1. Ru(0001), with a quarter layer of O in hcp hollows (2×2), surface Ru atom (bonded to H and 9 Ru; 1.2 Å below the adsorbate-free surface's top heavy atom; one of 3 alike) beside intact adsorbed Hf(NEt2)4, coverage 0.57 per nm²: r2SCAN+rVV10 bond length Ru-H 1.87 Å, shortest bond length Ru-Ru 2.56 Å, longest bond length Ru-Ru 2.72 Å